Computed values

diffusion of the pair of substitutional Cl and a vacancy on Al sites along the Σ5 (310)[001] symmetric tilt grain boundary in CsCl-type RhAl
functional: GGA-PBEsol
remark: not checked against measurements
segregation energy referenced to the identical defect in bulk RhAl (negative values favor segregation): -2.48 eV